| crystal | symmetry | theory | average volume per atom [Å³/atom] |
|---|---|---|---|
| Ba5S4Te | I4/m, no. 87 | PET-OMAD-S (machine-learned potential) | 33.9 |